non-crystalline InGaZnO4, In atom (bonded to 5 O; to 6 O without the defect; 2.42 Å from the defect) at an O vacancy (charge +2; the missing O was bonded to 1 In, 1 Ga and 2 Zn; nearest metals Zn at 2.2 Å, Zn at 2.4 Å, In at 2.4 Å, Ga at 3.0 Å and In at 3.6 Å)
functional: LAK on r2SCAN geometries
remark: such values missed their lab check, which had only other elements; a learned potential made the glass; includes a lasting rearrangement of the glass
quadrupole coupling C_Q of ¹¹⁵In: -224 MHz

a-InGaZnO (In:Ga:Zn = 2:1:1), In atom (bonded to 6 O; 3.75 Å from the defect) at an O vacancy (charge 0; the missing O was bonded to 2 In and 2 Zn; nearest metals In at 1.3 Å, In at 1.8 Å, Zn at 2.3 Å, Zn at 2.7 Å and Ga at 3.5 Å)
functional: r2SCAN
remark: such values missed their lab check, which had only other elements; a learned potential made the glass; includes a lasting rearrangement of the glass
quadrupole coupling C_Q of ¹¹⁵In: -304 MHz
field-gradient asymmetry η: 0.71